crystal; system; theory; remark; result
non-crystalline Si₃N₄ with 4.3 surface NH₂ and 4.3 surface NH per square nanometer; "tetrakis(dimethylamido)hafnium adsorbed on a full inhibitor layer of pinacolborane (bound by HBpin + H* → BC6H12O2* + H2; 1.7 per nm²), in-plane cell area 1.16 nm²"; transition-state theory on HSE06-D3(BJ)//r2SCAN+rVV10; "not checked against measurements; one patch of a glass that a learned potential made; the slab has a lower form; with estimated vibrations"; "Arrhenius activation energy of molecular desorption (250 °C) 0.78 eV; log10 of the rate constant of molecular desorption in s⁻¹ (150 °C) 9.8; log10 of the rate constant of molecular desorption in s⁻¹ (250 °C) 11.6; log10 of the rate constant of molecular desorption in s⁻¹ (350 °C) 12.8"
clean TiN (100) facet; "MoO2Cl2 adsorbed on a full inhibitor layer of hexafluoroacetylacetone (enol) (bound by Hhfac → C5HO2F6* + ½ H2; 2.8 per nm²), less one molecule per cell,, in-plane cell area 1.78 nm²"; transition-state theory on r2SCAN+rVV10; "not checked against measurements; its electronic state is in doubt; with estimated vibrations"; "Arrhenius activation energy of molecular desorption (400 °C) 2.90 eV; log10 of the prefactor of molecular desorption in s⁻¹ (400 °C) 19.1; log10 of the rate constant of molecular desorption in s⁻¹ (250 °C) -8.9; log10 of the rate constant of molecular desorption in s⁻¹ (400 °C) -2.6; log10 of the rate constant of molecular desorption in s⁻¹ (550 °C) 1.3"
clean W(110); "H2O adsorbed on a full inhibitor layer of benzenethiol (bound by PhSH → C6H5S* + ½ H2; 2.0 per nm²), in-plane cell area 1.48 nm²"; transition-state theory on rev-vdW-DF2//r2SCAN+rVV10; r2SCAN+rVV10 missed its lab check on layers' densities and losses; "Arrhenius activation energy of molecular desorption (250 °C) 0.17 eV; log10 of the rate constant of molecular desorption in s⁻¹ (150 °C) 12.5; log10 of the rate constant of molecular desorption in s⁻¹ (250 °C) 12.9"
clean Cu(111); "RuO4 adsorbed on a full inhibitor layer of butyl(dimethylamino)dimethylsilane (bound by SiMe2(nBu)(NMe2) → SiC8H20N* + ½ H2; 1.3 per nm²), in-plane cell area 1.48 nm²"; transition-state theory on optB88-vdW//r2SCAN+rVV10; "not checked against measurements; with estimated vibrations"; "Arrhenius activation energy of molecular desorption (250 °C) 3.18 eV; log10 of the rate constant of molecular desorption in s⁻¹ (150 °C) -20.9; log10 of the rate constant of molecular desorption in s⁻¹ (250 °C) -13.7; log10 of the rate constant of molecular desorption in s⁻¹ (350 °C) -8.7"
OH/H-terminated Si(100)-(2×1) (one of each per dimer, all OH on the same side of the dimer row); tricarbonyl(2,3-dimethylbutadiene)ruthenium adsorbed, in-plane cell area 1.18 nm²; transition-state theory on r2SCAN+rVV10; not checked against measurements; "Arrhenius activation energy of molecular desorption (250 °C) 0.59 eV; log10 of the prefactor of molecular desorption in s⁻¹ (250 °C) 18.1; log10 of the rate constant of molecular desorption in s⁻¹ (150 °C) 11.1; log10 of the rate constant of molecular desorption in s⁻¹ (250 °C) 12.4"
amorphous Al2O3 with 7.2 OH per nm²; "MoCl5 adsorbed on a full inhibitor layer of octylphosphonic acid (bound by OctPO3H2 → OctPO3H2*; 4.5 per nm²), less one molecule per cell,, 1.11 nm² cell"; transition-state theory on optB88-vdW//r2SCAN+rVV10; "not checked against measurements; one patch of a glass that a learned potential made; the reference layer relaxed to a lower form; the slab has a lower form; with estimated vibrations"; "Arrhenius activation energy of molecular desorption (400 °C) 1.12 eV; log10 of the rate constant of molecular desorption in s⁻¹ (250 °C) 5.7; log10 of the rate constant of molecular desorption in s⁻¹ (400 °C) 8.1; log10 of the rate constant of molecular desorption in s⁻¹ (550 °C) 9.6"
bare TaN(100), cubic phase, distorted; (dimethylamino)trimethylsilane adsorbed, in-plane cell area 1.54 nm²; transition-state theory on rev-vdW-DF2//r2SCAN+rVV10; "not checked against measurements; a structure isn't fully relaxed; its electronic state is in doubt; the ideal slab's distortion is peculiar to this cell"; "Arrhenius activation energy of molecular desorption (250 °C) 1.01 eV; log10 of the rate constant of molecular desorption in s⁻¹ (150 °C) 7.9; log10 of the rate constant of molecular desorption in s⁻¹ (250 °C) 10.2; log10 of the rate constant of molecular desorption in s⁻¹ (350 °C) 11.7; log10 of the rate constant of molecular desorption in s⁻¹ (450 °C) 12.8"
amorphous SiO₂ with 4.1 OH per 100 Å² of surface; "RuO4 adsorbed on a full inhibitor layer of (dimethylamino)dimethyl(octyl)silane (bound by SiMe2(nOct)(NMe2) + H* → SiC10H23* + C2H7N; 2.8 per nm²), in-plane cell area 1.45 nm²"; transition-state theory on rev-vdW-DF2//r2SCAN+rVV10; "not checked against measurements; one patch of a glass that a learned potential made; the slab has a lower form; with estimated vibrations"; "Arrhenius activation energy of molecular desorption (250 °C) 0.37 eV; log10 of the rate constant of molecular desorption in s⁻¹ (150 °C) 11.0; log10 of the rate constant of molecular desorption in s⁻¹ (250 °C) 11.8; log10 of the rate constant of molecular desorption in s⁻¹ (350 °C) 12.4"
hydroxylated monoclinic ZrO₂(-111) with 4.5 bridging OH nm⁻²; "HfCl4 adsorbed on a full inhibitor layer of acetic acid (bound by AcOH + OH* → C2H3O2* + H2O; 4.5 per nm²), less one molecule per cell,, in-plane cell area 1.33 nm²"; transition-state theory on HSE06-D3(BJ)//r2SCAN+rVV10; "not checked against measurements; with estimated vibrations"; "Arrhenius activation energy of molecular desorption (250 °C) 2.40 eV; log10 of the rate constant of molecular desorption in s⁻¹ (150 °C) -11.4; log10 of the rate constant of molecular desorption in s⁻¹ (250 °C) -5.9; log10 of the rate constant of molecular desorption in s⁻¹ (350 °C) -2.2"
clean Ru(0001); "tricarbonyl(trimethylenemethane)ruthenium adsorbed on a full inhibitor layer of imidazole (bound by imidazole → C3H3N2* + ½ H2; 4.4 per nm²), in-plane cell area 1.57 nm²"; transition-state theory on optB88-vdW//r2SCAN+rVV10; "not checked against measurements; with estimated vibrations"; "Arrhenius activation energy of molecular desorption (250 °C) 0.67 eV; log10 of the rate constant of molecular desorption in s⁻¹ (150 °C) 9.6; log10 of the rate constant of molecular desorption in s⁻¹ (250 °C) 11.1; log10 of the rate constant of molecular desorption in s⁻¹ (350 °C) 12.2"
clean Co(0001); bis(acetylacetonato)dicarbonylruthenium adsorbed, in-plane cell area 1.47 nm²; transition-state theory on optB88-vdW//r2SCAN+rVV10; "not checked against measurements; crowded by its periodic images; the adsorbed molecule has a nearly broken bond"; "Arrhenius activation energy of molecular desorption (250 °C) 1.80 eV; log10 of the rate constant of molecular desorption in s⁻¹ (150 °C) 0.2; log10 of the rate constant of molecular desorption in s⁻¹ (250 °C) 4.4; log10 of the rate constant of molecular desorption in s⁻¹ (350 °C) 7.1; log10 of the rate constant of molecular desorption in s⁻¹ (450 °C) 9.1"
amorphous HfO₂ with 6.7 OH per 100 Å² of surface; "H2O adsorbed on a full inhibitor layer of trimethoxy(phenyl)silane (bound by SiPh(OMe)3 + H* → SiC8H11O2* + CH4O; 2.5 per nm²), in-plane cell area 1.19 nm²"; transition-state theory on ωB97M-V//r2SCAN+rVV10; "r2SCAN+rVV10 missed its lab check on layers' densities and losses; one patch of a glass that a learned potential made"; "Arrhenius activation energy of molecular desorption (250 °C) 0.71 eV; log10 of the rate constant of molecular desorption in s⁻¹ (150 °C) 8.1; log10 of the rate constant of molecular desorption in s⁻¹ (250 °C) 9.7; log10 of the rate constant of molecular desorption in s⁻¹ (350 °C) 10.8; log10 of the rate constant of molecular desorption in s⁻¹ (450 °C) 11.6"